La2Sn2O7 [Fd-3m], -1.5% uniaxial strain along [110] by PET-OMAD-S (machine-learned potential) => strain energy per atom 1.944 meV atom⁻¹, uniaxial stress (tension positive) -2.940 GPa